DFT results

formula  space group  method  result
YRhPdAu intermetallic  Pmmm, #47  r2SCAN  Fermi-level DOS projected onto Y 4d orbitals (per eV per Y atom) 0.32; Fermi-level DOS projected onto Rh 4d orbitals (per eV per Rh atom) 0.94; Fermi-level DOS projected onto Pd 4d orbitals (per eV per Pd atom) 0.23; Fermi-level DOS projected onto Au 5d orbitals (per eV per Au atom) 0.12
NbPdCu4  F-43m  r2SCAN  Fermi-level DOS projected onto Nb 4d orbitals (per eV per Nb atom) 1.69; Fermi-level DOS projected onto Pd 4d orbitals (per eV per Pd atom) 0.35; Fermi-level DOS projected onto Cu 3d orbitals (per eV per Cu atom) 0.18
Sr₃Zn₄Sn₄ intermetallic  Immm, #71  r2SCAN  Fermi-level DOS projected onto Sr 4d orbitals (per eV per Sr atom) 0.40; Fermi-level DOS projected onto Zn 3d orbitals (per eV per Zn atom) 0.006; Fermi-level DOS projected onto Sn 5s orbitals (per eV per Sn atom) 0.008; Fermi-level DOS projected onto Sn 5p orbitals (per eV per Sn atom) 0.24
Y3As2P  Fddd  r2SCAN  Fermi-level DOS projected onto Y 4d orbitals (per eV per Y atom) 0.075; Fermi-level DOS projected onto As 4s orbitals (per eV per As atom) 0.00; Fermi-level DOS projected onto As 4p orbitals (per eV per As atom) 0.068; Fermi-level DOS projected onto P 3p orbitals (per eV per P atom) 0.056
Y₆CoSb₂ (yttrium cobalt antimonide)  P-62m, #189  r2SCAN+rVV10  Fermi-level DOS projected onto Y 4d orbitals (per eV per Y atom) 0.63; Fermi-level DOS projected onto Co 3d orbitals (per eV per Co atom) 0.32; Fermi-level DOS projected onto Sb 5s orbitals (per eV per Sb atom) 0.009; Fermi-level DOS projected onto Sb 5p orbitals (per eV per Sb atom) 0.061
La₄Y₅Sc₂ intermetallic  C2/m, #12  r2SCAN  Fermi-level DOS projected onto La 5d orbitals (per eV per La atom) 1.10; Fermi-level DOS projected onto La 4f orbitals (per eV per La atom) 0.14; Fermi-level DOS projected onto Y 4d orbitals (per eV per Y atom) 1.26; Fermi-level DOS projected onto Sc 3d orbitals (per eV per Sc atom) 1.44
MnPt₆Ga intermetallic  P4/mmm, #123  r2SCAN  Fermi-level DOS projected onto Mn 3d orbitals (per eV per Mn atom) 0.27; Fermi-level DOS projected onto Pt 5d orbitals (per eV per Pt atom) 0.86; Fermi-level DOS projected onto Ga 4s orbitals (per eV per Ga atom) 0.15; Fermi-level DOS projected onto Ga 4p orbitals (per eV per Ga atom) 0.13
Ca₅Pd₄Pt intermetallic  P4/mmm, #123  r2SCAN  Fermi-level DOS projected onto Ca 3d orbitals (per eV per Ca atom) 0.22; Fermi-level DOS projected onto Pd 4d orbitals (per eV per Pd atom) 0.12; Fermi-level DOS projected onto Pt 5d orbitals (per eV per Pt atom) 0.087
Hf₂Au₂In intermetallic  P4₂/mnm, #136  r2SCAN  Fermi-level DOS projected onto Hf 5d orbitals (per eV per Hf atom) 0.66; Fermi-level DOS projected onto Au 5d orbitals (per eV per Au atom) 0.080; Fermi-level DOS projected onto In 5s orbitals (per eV per In atom) 0.034; Fermi-level DOS projected onto In 5p orbitals (per eV per In atom) 0.12
La3IrSi3  C2/m  r2SCAN  Fermi-level DOS projected onto La 5d orbitals (per eV per La atom) 0.69; Fermi-level DOS projected onto La 4f orbitals (per eV per La atom) 0.078; Fermi-level DOS projected onto Ir 5d orbitals (per eV per Ir atom) 0.52; Fermi-level DOS projected onto Si 3p orbitals (per eV per Si atom) 0.30
La₅Y₃Se₈ (lanthanum yttrium selenide)  R-3m, #166  r2SCAN+rVV10  Fermi-level DOS projected onto La 5d orbitals (per eV per La atom) 0.83; Fermi-level DOS projected onto La 4f orbitals (per eV per La atom) 0.22; Fermi-level DOS projected onto Y 4d orbitals (per eV per Y atom) 0.71; Fermi-level DOS projected onto Se 4p orbitals (per eV per Se atom) 0.070
Rh₃SnTe₅ (rhodium tin telluride)  P2/m, #10  r2SCAN  Fermi-level DOS projected onto Rh 4d orbitals (per eV per Rh atom) 0.46; Fermi-level DOS projected onto Sn 5s orbitals (per eV per Sn atom) 0.039; Fermi-level DOS projected onto Sn 5p orbitals (per eV per Sn atom) 0.15; Fermi-level DOS projected onto Te 5s orbitals (per eV per Te atom) 0.057; Fermi-level DOS projected onto Te 5p orbitals (per eV per Te atom) 0.28
MgRuSn intermetallic  P4/nmm, #129  r2SCAN  Fermi-level DOS projected onto Ru 4d orbitals (per eV per Ru atom) 0.85; Fermi-level DOS projected onto Sn 5s orbitals (per eV per Sn atom) 0.047; Fermi-level DOS projected onto Sn 5p orbitals (per eV per Sn atom) 0.26
Ba2FeRhO6  Fm-3m  r2SCAN+U  Fermi-level DOS projected onto Ba 5d orbitals (per eV per Ba atom) 0.047; Fermi-level DOS projected onto Fe 3d orbitals (per eV per Fe atom) 0.13; Fermi-level DOS projected onto Rh 4d orbitals (per eV per Rh atom) 1.25; Fermi-level DOS projected onto O 2p orbitals (per eV per O atom) 0.21
La₂PtSe (lanthanum platinum selenide)  P6₃/mmc, #194  r2SCAN+rVV10  Fermi-level DOS projected onto La 5d orbitals (per eV per La atom) 0.38; Fermi-level DOS projected onto La 4f orbitals (per eV per La atom) 0.038; Fermi-level DOS projected onto Pt 5d orbitals (per eV per Pt atom) 0.035; Fermi-level DOS projected onto Se 4p orbitals (per eV per Se atom) 0.031
SrNiPtGa₂ intermetallic  P4/nmm, #129  r2SCAN  Fermi-level DOS projected onto Sr 4d orbitals (per eV per Sr atom) 0.33; Fermi-level DOS projected onto Ni 3d orbitals (per eV per Ni atom) 0.68; Fermi-level DOS projected onto Pt 5d orbitals (per eV per Pt atom) 0.25; Fermi-level DOS projected onto Ga 4s orbitals (per eV per Ga atom) 0.075; Fermi-level DOS projected onto Ga 4p orbitals (per eV per Ga atom) 0.43
Ti2TaAlC2  P63/mmc  r2SCAN  Fermi-level DOS projected onto Ti 3d orbitals (per eV per Ti atom) 0.75; Fermi-level DOS projected onto Ta 5d orbitals (per eV per Ta atom) 0.49; Fermi-level DOS projected onto Al 3p orbitals (per eV per Al atom) 0.12; Fermi-level DOS projected onto C 2p orbitals (per eV per C atom) 0.039
Ba₄Pt₂Cl (barium platinum chloride)  R-3m, #166  r2SCAN+rVV10  Fermi-level DOS projected onto Ba 5d orbitals (per eV per Ba atom) 0.54; Fermi-level DOS projected onto Pt 5d orbitals (per eV per Pt atom) 0.032; Fermi-level DOS projected onto Cl 3p orbitals (per eV per Cl atom) 0.036
Sr₃Sn₂N₂ (strontium tin nitride)  P2₁/m, #11  r2SCAN+rVV10  Fermi-level DOS projected onto Sr 4d orbitals (per eV per Sr atom) 0.12; Fermi-level DOS projected onto Sn 5s orbitals (per eV per Sn atom) 0.014; Fermi-level DOS projected onto Sn 5p orbitals (per eV per Sn atom) 0.38; Fermi-level DOS projected onto N 2p orbitals (per eV per N atom) 0.087
Sc₅RhIn₄ intermetallic  P4/mmm, #123  r2SCAN  Fermi-level DOS projected onto Sc 3d orbitals (per eV per Sc atom) 0.70; Fermi-level DOS projected onto Rh 4d orbitals (per eV per Rh atom) 0.51; Fermi-level DOS projected onto In 5s orbitals (per eV per In atom) 0.019; Fermi-level DOS projected onto In 5p orbitals (per eV per In atom) 0.19
Y₅ZnBi₂ intermetallic  Pnma, #62  r2SCAN+rVV10  Fermi-level DOS projected onto Y 4d orbitals (per eV per Y atom) 0.55; Fermi-level DOS projected onto Zn 3d orbitals (per eV per Zn atom) 0.010; Fermi-level DOS projected onto Bi 6s orbitals (per eV per Bi atom) 0.004; Fermi-level DOS projected onto Bi 6p orbitals (per eV per Bi atom) 0.045
Ti12In3Sn  Pmmm  r2SCAN  Fermi-level DOS projected onto Ti 3d orbitals (per eV per Ti atom) 0.98; Fermi-level DOS projected onto In 5s orbitals (per eV per In atom) 0.025; Fermi-level DOS projected onto In 5p orbitals (per eV per In atom) 0.30; Fermi-level DOS projected onto Sn 5s orbitals (per eV per Sn atom) 0.024; Fermi-level DOS projected onto Sn 5p orbitals (per eV per Sn atom) 0.19
Zr3Zn3C  Fd-3m  r2SCAN  Fermi-level DOS projected onto Zr 4d orbitals (per eV per Zr atom) 1.22; Fermi-level DOS projected onto Zn 3d orbitals (per eV per Zn atom) 0.017; Fermi-level DOS projected onto C 2p orbitals (per eV per C atom) 0.066
Ti₂IrCu intermetallic  P4/mmm, #123  r2SCAN  Fermi-level DOS projected onto Ti 3d orbitals (per eV per Ti atom) 1.16; Fermi-level DOS projected onto Ir 5d orbitals (per eV per Ir atom) 0.18; Fermi-level DOS projected onto Cu 3d orbitals (per eV per Cu atom) 0.27